Calculated properties

[r2SCAN+rVV10] Y₆Ge₂AsTe₃ (C2/m, #12): nearest neighbours (Y–Ge) = 2.85 Å, nearest neighbours (Y–As) = 2.90 Å, nearest neighbours (Y–Te) = 3.13 Å
[r2SCAN+rVV10] EuSn2O2(OH)2 (P21): nearest neighbours (O–H) = 0.97 Å, nearest neighbours (Sn–O) = 2.06 Å, nearest neighbours (Eu–O) = 2.41 Å
[r2SCAN+rVV10] MgBi2 (Cmcm): nearest neighbours (Mg–Bi) = 3.10 Å
[r2SCAN meta-GGA] NbCo₂Ir (Ama2, #40): nearest neighbours (Co–Ir) = 2.53 Å, nearest neighbours (Co–Co) = 2.56 Å, nearest neighbours (Nb–Ir) = 2.61 Å
[r2SCAN meta-GGA] SrZnInGa2 (Imm2): nearest neighbours (Zn–Ga) = 2.49 Å, nearest neighbours (Zn–In) = 2.71 Å, nearest neighbours (Sr–Ga) = 3.35 Å
[r2SCAN meta-GGA] SmCrB₄ (Pbam, #55): nearest neighbours (B–B) = 1.71 Å, nearest neighbours (Cr–B) = 2.30 Å, nearest neighbours (Sm–B) = 2.67 Å
[r2SCAN+rVV10] Na2CaUSe4 (P2/m): nearest neighbours (U–Se) = 2.79 Å, nearest neighbours (Ca–Se) = 2.92 Å, nearest neighbours (Na–Se) = 2.96 Å
[r2SCAN meta-GGA] Cs3BaMg2H9 (P-3m1): nearest neighbours (Mg–H) = 1.96 Å, nearest neighbours (Ba–H) = 2.57 Å, nearest neighbours (Cs–H) = 3.09 Å
[r2SCAN meta-GGA] SrCF (C2/m, #12): nearest neighbours (C–C) = 1.25 Å, nearest neighbours (Sr–F) = 2.49 Å
[r2SCAN+rVV10] Cs₂PdAt₆ (Fm-3m, #225): nearest neighbours (Pd–At) = 2.81 Å, nearest neighbours (Cs–At) = 4.07 Å
[r2SCAN meta-GGA] ScV2Fe9 (R-3m): nearest neighbours (Fe–Fe) = 2.36 Å, nearest neighbours (V–Fe) = 2.78 Å, nearest neighbours (Sc–Fe) = 2.80 Å
[r2SCAN meta-GGA] La₈CuGe₅ (I-4, #82): nearest neighbours (La–Cu) = 3.04 Å, nearest neighbours (La–Ge) = 3.05 Å
[r2SCAN meta-GGA] WNi8Ir2 (P-1): nearest neighbours (Ni–Ni) = 2.49 Å, nearest neighbours (W–Ni) = 2.50 Å, nearest neighbours (Ni–Ir) = 2.52 Å
[r2SCAN meta-GGA] RhZn8 (I4/mmm): nearest neighbours (Rh–Zn) = 2.66 Å, nearest neighbours (Zn–Zn) = 2.66 Å
[r2SCAN meta-GGA] V8MoCr2 (C2/m): nearest neighbours (V–Cr) = 2.50 Å, nearest neighbours (V–V) = 2.50 Å, nearest neighbours (V–Mo) = 2.59 Å
[r2SCAN meta-GGA] NiCu₄Zn₄ (I4/mmm, #139): nearest neighbours (Ni–Zn) = 2.46 Å, nearest neighbours (Cu–Cu) = 2.52 Å
[r2SCAN+rVV10] C₁₁H₉F₂NO₂ (P-1, #2): nearest neighbours (H–N) = 1.02 Å, nearest neighbours (C–H) = 1.08 Å, nearest neighbours (C–O) = 1.22 Å, nearest neighbours (C–N) = 1.36 Å, nearest neighbours (C–F) = 1.37 Å, nearest neighbours (C–C) = 1.38 Å
[r2SCAN meta-GGA] Au₂AgSn (Fm-3m, #225): nearest neighbours (Au–Ag) = 2.93 Å, nearest neighbours (Au–Sn) = 2.93 Å
[r2SCAN+rVV10] Cs₂HgBiH (P2₁/m, #11): nearest neighbours (Hg–H) = 1.86 Å, nearest neighbours (Hg–Bi) = 2.88 Å, nearest neighbours (Cs–H) = 3.17 Å
[r2SCAN meta-GGA] In₅Te (Cmmm, #65): nearest neighbours (In–In) = 3.10 Å, nearest neighbours (In–Te) = 3.16 Å
[r2SCAN meta-GGA] BaSrLaBiO₆ (P-1, #2): nearest neighbours (Bi–O) = 2.11 Å, nearest neighbours (La–O) = 2.35 Å, nearest neighbours (Sr–O) = 2.55 Å, nearest neighbours (Ba–O) = 2.67 Å
[r2SCAN+rVV10] PaP2O6F2 (P-3m1): nearest neighbours (P–O) = 1.51 Å, nearest neighbours (P–F) = 1.56 Å, nearest neighbours (Pa–O) = 2.26 Å
[r2SCAN+rVV10] SrAg₂GeSe₄ (Pmn2₁, #31): nearest neighbours (Ge–Se) = 2.34 Å, nearest neighbours (Ag–Se) = 2.62 Å, nearest neighbours (Sr–Se) = 3.04 Å
[r2SCAN+rVV10] TlAuH2F8 (P-1): nearest neighbours (H–F) = 0.97 Å, nearest neighbours (Au–F) = 1.92 Å, nearest neighbours (Tl–F) = 2.03 Å